Simulation summary

amorphous InGaZnO4 (cooled at 270 K/ps), Ga atom (bonded to 5 O; to 4 O without the defect; 2.55 Å from the defect) at interstitial H (charge -1; as a hydroxyl; nearest metals Ga at 2.6 Å, Zn at 2.6 Å, Ga at 2.7 Å, Zn at 2.7 Å and In at 3.0 Å) by r2SCAN meta-GGA (remark: such values missed their lab check; a learned potential made the glass; it may ionize in a larger cell; metals trap two of the electrons, and in HSE06 such forms are almost never as stable as charge +1; includes a lasting rearrangement of the glass; the sign means little, as η is near 1) => ⁷¹Ga C_Q -11.3 MHz, quadrupolar asymmetry 0.99